Computed values

beta′-NbRu by DFT-r2SCAN (remark: doubtful: it includes the strain energy of another functional's geometry) -> energy per atom referenced to the CsCl-type structure -26.33 meV/atom